DFT results

r²SCAN on r²SCAN+rVV10 cells gives organosilicate glass (SiCOH) with two methyl groups to three Si (remark: the glass is a bond-switching model) a static dielectric constant of 3.08 and an electronic dielectric constant of 2.09. r²SCAN on r²SCAN+rVV10 cells gives La$_2$O$_3$ (amorphous) (remark: a learned potential made the glass) a static dielectric constant of 26.45 and an electronic dielectric constant of 4.24. r²SCAN on r²SCAN+rVV10 cells gives hydrogenated amorphous silicon, with 10% H (remark: a learned potential made the glass) a static dielectric constant of 11.52 and an electronic dielectric constant of 11.04. r²SCAN on r²SCAN+rVV10 cells predicts that amorphous SiOₓ with x = 1.75 (remark: the glass is a bond-switching model) has a static dielectric constant of 4.16 and an electronic dielectric constant of 2.35. r²SCAN on r²SCAN+rVV10 cells gives amorphous SiO2 of low density (remark: the glass is a bond-switching model) a static dielectric constant of 3.31 and an electronic dielectric constant of 1.98.